Calculated properties

compound  symmetry  system  theory  workfunction [eV]
D019 Ti3Sn (0001) surface  P63/mmc  7.1 Å film  GGA-PBE  4.20